Calculated properties

HSE06 predicts that a Ga atom (bonded to 1 S at 2.28 Å and 3 As at 2.49 to 2.54 Å; bonded to the added S; 2.5 Å into the In0.5Ga0.5As from the interface) at an As dangling bond (backed by one As, one Ga and one In) with S in place of the As (charge -2; 1.0 Å into the In0.5Ga0.5As from the interface) in a stack of Al<sub>2</sub>O<sub>3</sub>/As-terminated In<sub>0.5</sub>Ga<sub>0.5</sub>As(001) (remark: one small model of the interface; the alloy is an ordered stand-in; includes a wider rearrangement of the stack) has a ground-state intrinsic atomic orbital charge q<sub>IAO</sub> of Ga of 0.17 e.
HSE06 predicts that a Ga atom (bonded to 3 N at 1.85 to 1.87 Å; 2.4 Å from the defect's centre; 1.8 Å into the GaN from the interface at the N face (000-1) of GaN) at an N vacancy (charge +3; 0.9 Å into the GaN from the interface at the N face (000-1) of GaN) in a stack of GaN(0001) with an overlayer of Al<sub>2</sub>O<sub>3</sub> (remark: one small model of the interface; the glass has partly ordered) has a ground-state intrinsic atomic orbital charge q<sub>IAO</sub> of Ga of 0.91 e.
HSE06 predicts that a Ga atom (bonded to 2 N at 1.86 to 1.88 Å and 1 O at 1.91 Å; 1.8 Å from the defect's centre; 1.0 Å into the GaN from the interface at the Ga face (0001) of GaN) at an N vacancy (charge +3; 1.3 Å into the GaN from the interface at the Ga face (0001) of GaN) in a stack of SiO<sub>2</sub> on polar GaN surfaces (remark: one small model of the interface; includes a wider rearrangement of the stack; atoms move off their sites) has a ground-state intrinsic atomic orbital charge q<sub>IAO</sub> of Ga of 1.06 e.
HSE06 gives a Ga atom (bonded to 4 N at 1.91 to 1.94 Å; 1.9 Å from the defect's centre; 1.5 Å into the Al0.25Ga0.75N from the interface at the N face (000-1) of Al0.25Ga0.75N) at an N dangling bond (backed by three Ga) (charge 0; spin moment 1 μB; 1.0 Å into the Al0.25Ga0.75N from the interface at the N face (000-1) of Al0.25Ga0.75N) in a stack of Si3N4 on the polar faces of Al0.25Ga0.75N (remark: one small model of the interface) a ground-state intrinsic atomic orbital charge q<sub>IAO</sub> of Ga of 0.90 e.